Simulation summary

(0001)-oriented wurtzite-type Zn0.67Mg0.33O between Ti(0001) electrodes at zero bias, single-domain film 8 cation planes thick, less abundant cation ordered in zigzag chains, hexagonal close-packed titanium strained to match the film
functional: r2SCAN+rVV10
remark: not checked against measurements; an electrode reconstructed; an interface reacted; a band edge is near the Fermi level in r2SCAN+rVV10, so carriers may spill into the film
normalized out-of-plane polarization P/P_bulk in the middle of the film: 101 %

Ru/o-HfO2/Ru stack in short circuit ((111)-oriented Pca2_1 film, (0001)-oriented metal), 6 cation planes thick, hcp Ru strained to fit the film, abrupt single-domain model, polarization counted from cubic fluorite, with 1/2 O removed for each outermost cation at its top interface, polarized away from the top interface
functional: r2SCAN+rVV10
remark: not checked against measurements
normalized out-of-plane polarization P/P_bulk in the middle of the film: 112 %

short-circuited VN(001)/PbTiO3(001)/VN(001) heterostructure with PbTiO3 in the tetragonal P4mm phase, 16 cation planes thick, ending in TiO2 below and PbO above, rock-salt VN strained to fit the film, abrupt single-domain model, polarized away from the top interface
functional: r2SCAN+rVV10
remark: not checked against measurements; the electrode is strained by up to 5.3%; carriers spilled into the film in r2SCAN+rVV10, so barriers and fields reflect a pinned band edge, not the interface
normalized out-of-plane polarization P/P_bulk in the middle of the film: 98 %

(001)-oriented polar orthorhombic Hf0.5Zr0.5O2 (space group Pca2_1) between short-circuited oxygen-terminated IrO2(100) electrodes, 8 cation planes thick, ordered alloy, rutile IrO2 strained to fit the film, abrupt single-domain model, polarization counted from cubic fluorite, with 1/2 N added for each outermost cation at its top interface, polarized away from the top interface
functional: r2SCAN+rVV10
remark: not checked against measurements; an electrode reconstructed
normalized out-of-plane polarization P/P_bulk in the middle of the film: 72 %

wurtzite Al0.86Sc0.14N(0001) film sandwiched between N-terminated VN(111) electrodes under short-circuit conditions, 8 cation planes in the film, cation-ordered with zigzag chains of the minority species, lattice mismatch taken up by straining the rock-salt VN, sharp-interface monodomain model
functional: r2SCAN+rVV10
remark: not checked against measurements; an electrode reconstructed
normalized out-of-plane polarization P/P_bulk in the middle of the film: 100 %

a shorted capacitor of polar (Pca21) Hf0.5Zr0.5O2 (001) between Si-ended CoSi2(001) electrodes, 8 cation planes thick, ordered alloy, fluorite-type CoSi2 strained to fit the film, abrupt single-domain model, polarization counted from cubic fluorite, with 1/2 O removed for each outermost cation at its top interface, polarized toward the top interface
functional: r2SCAN+rVV10
remark: not checked against measurements; the electrode is strained by up to 5.1%
normalized out-of-plane polarization P/P_bulk in the middle of the film: 97 %